{"formula": "N* on clean InP(110)", "case": "0.68 adsorbates per nm²", "xc": "r2SCAN+rVV10", "remark": "a bond of the surface opens", "total Bader charge summed over the adsorbate atoms, net of nuclear charge [e]": -1.71, "vacuum level shift upon adsorption [eV]": -0.03, "adsorbate spin magnetic moment from Hirshfeld partitioning (absolute value) [μ_B]": 0.30}
{"formula": "CH3N(CH)CH3 adsorbed on Al/Ni-terminated NiAl(110)", "xc": "rev-vdW-DF2", "q_Bader(ads) [e]": -1.06, "Δφ on adsorption at 0.94 nm² per adsorbate [eV]": -0.87, "highest harmonic vibrational frequency of the adsorbate [1/cm]": 3010}
{"formula": "CF2C(O)CC(O)O(ads) on Cu(111)", "xc": "rev-vdW-DF2", "q_Bader(ads) [e]": -1.40, "Δφ on adsorption at 0.9 nm² per adsorbate [eV]": 0.69, "highest harmonic vibrational frequency of the adsorbate [1/cm]": 1651}
{"formula": "MoBr2(ads) on Mo(321)", "xc": "rev-vdW-DF2", "remark": "some starts fell apart, so it may be short-lived", "q_Bader(ads) [e]": -0.78, "Δφ on adsorption at 1.11 nm² per adsorbate [eV]": 0.09, "highest harmonic vibrational frequency of the adsorbate [1/cm]": 222}